Formula  Case  Method  Remark  Energy relative to the polar orthorhombic Pca2_1 film [meV per formula unit]
antipolar orthorhombic (Pbca) Hf0.5Zr0.5O2 with Mg on 3.12% of the cation sites and compensating vacancies on 1.56% of the O sites  clamped to the polar phase's (111) plane at -1% biaxial strain, in its own lowest orientation, one quasi-random Zr16Hf15MgO63 cell  r2SCAN+rVV10  not checked against measurements  -16.5
Mg-doped tetragonal (P42/nmc) ZrO2 with Mg on 3.12% of cation sites and compensating vacancies on 1.56% of O sites  epitaxially strained to the (111) plane of the polar phase at -1% biaxial strain, in its own lowest-energy orientation, single Zr31MgO63 SQS  HSE06 on r2SCAN+rVV10 geometries  the same calculation in r2SCAN+rVV10 missed its lab check  17.6
antipolar orthorhombic (Pbca) Hf0.5Zr0.5O2 doped with 6.25 cat.% Ti  epitaxially strained to the (111) plane of the polar phase at -3% biaxial strain, in its own lowest-energy orientation, single Hf15Zr15Ti2O64 SQS  r2SCAN  not checked against measurements  -23.8
Hf0.5Zr0.5O2 with the monoclinic P21/c structure, Sc acceptors on 6.25% of the cation sublattice, O-site vacancies (1.56%) providing charge compensation  epitaxially strained to the (001) plane of the polar phase at 0% biaxial strain, in its own lowest-energy orientation, single Hf15Zr15Sc2O63 SQS  HSE06 on r2SCAN+rVV10 geometries  not checked against measurements  -54.6
polar orthorhombic (Pca21) HfO2 with Sr on 3.12% of the cation sites and compensating vacancies on 1.56% of the O sites  clamped to the polar phase's (001) plane at -2% biaxial strain, in its own lowest orientation, one quasi-random Hf31SrO63 cell  PBEsol  not checked against measurements  -23.3
Hf0.5Zr0.5O2 with the monoclinic P21/c structure, Y acceptors on 6.25% of the cation sublattice, O-site vacancies (1.56%) providing charge compensation  epitaxially strained to the (001) plane of the polar phase at 0% biaxial strain, in its own lowest-energy orientation, single Hf15Zr15Y2O63 SQS  HSE06 on r2SCAN+rVV10 geometries  not checked against measurements  -44.3
HfO2 (polar orthorhombic Pca2₁) doped with Ba on 3.12% of the cation sublattice and charge-balanced by vacancies on 1.56% of O sites  epitaxially strained to the (001) plane of the polar phase at 0% biaxial strain, in its own lowest-energy orientation, single Hf31BaO63 SQS  r2SCAN  not checked against measurements  0.0
Al-doped tetragonal (P42/nmc) HfO2 with Al on 6.25% of cation sites and compensating vacancies on 1.56% of O sites  epitaxially strained to the (001) plane of the polar phase at +2% biaxial strain, in its own lowest-energy orientation, single Hf30Al2O63 SQS  PBEsol  the same calculation in r2SCAN+rVV10 missed its lab check; the tetragonal cell is distorted, and is tetragonal only on average  21.9
antipolar orthorhombic (Pbca) HfO2 doped with 6.25 cat.% Ti  epitaxially strained to the (001) plane of the polar phase at -1% biaxial strain, in its own lowest-energy orientation, single Hf30Ti2O64 SQS  LDA  not checked against measurements  -22.4
Sc-doped tetragonal (P42/nmc) ZrO2 with Sc on 6.25% of cation sites and compensating vacancies on 1.56% of O sites  epitaxially strained to the (111) plane of the polar phase at -3% biaxial strain, in its own lowest-energy orientation, single Zr30Sc2O63 SQS  r2SCAN+rVV10  this method missed its lab check; the tetragonal cell is distorted, and is tetragonal only on average  -46.8
Hf0.5Zr0.5O2 with the monoclinic P21/c structure, Ga acceptors on 6.25% of the cation sublattice, O-site vacancies (1.56%) providing charge compensation  epitaxially strained to the (001) plane of the polar phase at -1% biaxial strain, in its own lowest-energy orientation, single Hf15Zr15Ga2O63 SQS  HSE06 on r2SCAN+rVV10 geometries  not checked against measurements  -47.3
monoclinic (P21/c) HfO2  clamped to the polar phase's (001) plane at +2% biaxial strain, in its own lowest orientation  LDA  not checked against measurements  -82.9
polar orthorhombic (Pca21) ZrO2 with Ca on 3.12% of the cation sites and compensating vacancies on 1.56% of the O sites  clamped to the polar phase's (111) plane at +2% biaxial strain, in its own lowest orientation, one quasi-random Zr31CaO63 cell  LDA  not checked against measurements  0.0
tetragonal (P42/nmc) ZrO2 with Ba on 3.12% of the cation sites and compensating vacancies on 1.56% of the O sites  clamped to the polar phase's (001) plane at -2% biaxial strain, in its own lowest orientation, one quasi-random Zr31BaO63 cell  r2SCAN+rVV10  this method missed its lab check  26.8
m-phase HfO2 (P21/c) with a cerium content of 6.25% of all cations  epitaxially strained to the (001) plane of the polar phase at +2% biaxial strain, in its own lowest-energy orientation, single Hf30Ce2O64 SQS  LDA  not checked against measurements  -66.4
HfO2 (Pca2₁) doped with Si at 6.25% of the cation sublattice  epitaxially strained to the (001) plane of the polar phase at -3% biaxial strain, in its own lowest-energy orientation, single Hf30Si2O64 SQS  LDA  not checked against measurements  -30.2
HfO2 (polar orthorhombic Pca2₁) doped with Mg on 3.12% of the cation sublattice and charge-balanced by vacancies on 1.56% of O sites  epitaxially strained to the (111) plane of the polar phase at +2% biaxial strain, in its own lowest-energy orientation, single Hf31MgO63 SQS  r2SCAN  not checked against measurements  0.0
Ce-doped t-Hf0.5Zr0.5O2 (P42/nmc, 6.25% Ce on cation sites)  epitaxially strained to the (001) plane of the polar phase at -2% biaxial strain, in its own lowest-energy orientation, single Hf15Zr15Ce2O64 SQS  LDA  the same calculation in r2SCAN+rVV10 missed its lab check  9.1
Ca-doped tetragonal (P42/nmc) HfO2 with Ca on 3.12% of cation sites and compensating vacancies on 1.56% of O sites  epitaxially strained to the (111) plane of the polar phase at +2% biaxial strain, in its own lowest-energy orientation, single Hf31CaO63 SQS  r2SCAN  the same calculation in r2SCAN+rVV10 missed its lab check; the tetragonal cell is distorted, and is tetragonal only on average  31.4
tetragonal (P42/nmc) Hf0.5Zr0.5O2 with Ca on 3.12% of the cation sites and compensating vacancies on 1.56% of the O sites  clamped to the polar phase's (001) plane at 0% biaxial strain, in its own lowest orientation, one quasi-random Zr16Hf15CaO63 cell  r2SCAN  the same calculation in r2SCAN+rVV10 missed its lab check  44.6
monoclinic ZrO2, space group P21/c  epitaxially strained to the (111) plane of the polar phase at -1% biaxial strain, in its own lowest-energy orientation  r2SCAN  not checked against measurements; the monoclinic phase is strongly distorted  12.3
Hf0.5Zr0.5O2 with the monoclinic P21/c structure, La acceptors on 6.25% of the cation sublattice, O-site vacancies (1.56%) providing charge compensation  epitaxially strained to the (001) plane of the polar phase at -2% biaxial strain, in its own lowest-energy orientation, single Hf15Zr15La2O63 SQS  LDA  not checked against measurements  -5.1
ZrO2 (polar orthorhombic Pca2₁) doped with Gd on 6.25% of the cation sublattice and charge-balanced by vacancies on 1.56% of O sites  epitaxially strained to the (111) plane of the polar phase at +1% biaxial strain, in its own lowest-energy orientation, single Zr30Gd2O63 SQS  r2SCAN  not checked against measurements  0.0